Calculated properties

monoclinic Ga6PAs4Sb (Cm), neutral Ga_i, 36-atom host supercell by HSE => computed widest gap near the Fermi level 0.810 eV, computed gap between filled and empty levels 0.000 eV
orthorhombic VMoW2O8 (Cmm2) by GGA-PBEsol => lowest optical phonon at the zone centre (negative if imaginary) 133.3 cm⁻¹
orthorhombic Nb2HfSb (Cmcm) by GGA-PBEsol => density of states within about 0.4 eV of the Fermi level 0.718 states/eV per atom, shear modulus (Hill average) 44.66 GPa, Young's modulus (Hill average) 122.2 GPa, Poisson's ratio (Hill average) 0.367
Ta2Nb2MoSe10 (R3m), neutral Se vacancy (site 2 of 10), 45-atom cell by r²SCAN+D3(BJ) => mean outward shift of the defect site's first shell of neighbours 0.266 Å, largest shift of a host atom 0.551 Å
tetragonal Zn2ScLa (P4/mmm), neutral v_Sc, 32-atom host supercell by GGA-PBEsol => density of states within about 0.4 eV of the Fermi level 0.944 states/eV per atom
tetragonal Ni4ZrP2 (P42/mnm), Nb_Zr, 1 of 4 replaced by r²SCAN+SOC => substitution energy 1.36 eV
tetragonal Rh4La2MgSi3 (P-4m2), neutral v_Si (5-fold site), 30-atom supercell, referenced to the pure elements by r²SCAN+rVV10 (remark: doubtful: it includes the strain energy of another functional's geometry) => formation energy 3.43 eV
monoclinic SbAsTe3 (C2/m), 2D form, 2-layer slab by HSE06+D3 => electron affinity 4.19 eV
rhombohedral Al2Cr2V3 (R-3m), neutral Va_Cr, 28-atom supercell, referenced to the pure elements by GAM (remark: doubtful: it includes the strain energy of another functional's geometry) => formation energy 3.24 eV
tetragonal MoWGe4(110) (P4/mmm), 7.0-Å-thick slab by HSE => work function 4.42 eV
orthorhombic CdMg3O4 (Pmn21), Cu_Mg (site 2 of 2), 1 of 12 replaced by HSE => computed widest gap near the Fermi level 3.108 eV, computed gap between filled and empty levels 3.108 eV, net spin moment of the cell 1 μB, largest spin moment on one atom 0.784 μB
monoclinic Ga4InN4Sb (Cm) by r²SCAN => density 6.416 g/cm³, mean distance to the nearest neighbour 2.045 Å, lattice constant a 11.72 Å, lattice constant b 3.394 Å, lattice constant c 8.665 Å, β of the conventional cell 120.9 °
ZrSi2O6 (C2/c), In substituting for Si, 1 in 8 by HSE (remark: doubtful: the cell isn't fully relaxed) => computed widest gap near the Fermi level 4.804 eV, computed gap between filled and empty levels 1.632 eV, net spin moment of the cell 1 μB, largest spin moment on one atom 0.550 μB
tetragonal SnIr2U2(100) (P4/mbm), 11.4-Å-thick slab by GGA-PBEsol => density of states within about 0.2 eV of the Fermi level 2.220 states/eV per atom, spin polarisation near the Fermi level 60.08 %, largest spin moment on one atom 1.917 μB
monoclinic RbBS3(001) (P21/c), 11.2-Å-thick slab by HISS => electron affinity 2.06 eV
rhombohedral Pt4Rh(10-11) (R-3m), 9.5-Å-thick slab by GGA-PBEsol => density of states within about 0.2 eV of the Fermi level 1.822 states/eV per atom